Computed values

When CdHgIn₂F₁₀ in P1̄, No. 2 is calculated with DFT-HSE06, the calculated lowest direct bandgap is 4.195 eV.
We ran DFT-PBEsol on InAl₂PAs₂ in I4̄m2, No. 119 and found that its calculated lowest direct bandgap is 1.167 eV.
When Ba2Sr2AsSbI2 in P2/m (on the lattice of Ba2Sr2AsSbBr2) is calculated with DFT-r2SCAN, the calculated lowest direct bandgap is 1.077 eV.
When Ag2BaSrSb2 in P-4m2 is calculated with SCAN, the calculated lowest direct bandgap is 0.604 eV.
We ran revM11 on CsRbLa₂O₄ in P6̄m2, No. 187 ((0001)-plane biaxial strain: +1.5%) and found that its calculated lowest direct bandgap is 9.680 eV.
When PTeS₂ in P1, No. 1 is calculated with HISS, the calculated lowest direct bandgap is 1.932 eV.
We ran evGW@r2SCAN on Ga₄AlP₃As₂ in Imm2, No. 44 and found that its calculated lowest direct bandgap is 2.137 eV.
We ran DFT-HSE06 on B₃PAsSb in P3m1, No. 156 (+1.6% [0001] uniaxial strain) and found that its calculated lowest direct bandgap is 2.320 eV.
When In₂AlP₂As in P3m1, No. 156 ((0001)-plane biaxial strain: -1.5%) is calculated with DFT-HSE06, the calculated lowest direct bandgap is 1.875 eV.
When Mo₃WO₁₂ in Cm, No. 8 (pressure: 6 GPa) is calculated with DFT-HSE06, the calculated lowest direct bandgap is 2.290 eV.
When ScGa2AlN4 in Amm2 (-0.75% uniaxial strain along [100]) is calculated with GW (G₀W₀@r2SCAN), the calculated lowest direct bandgap is 4.115 eV.
We ran evGW0@r2SCAN on TlCu₂InCl₆ in R3̄, No. 148 (pressure: 2 GPa) and found that its calculated lowest direct bandgap is 3.553 eV.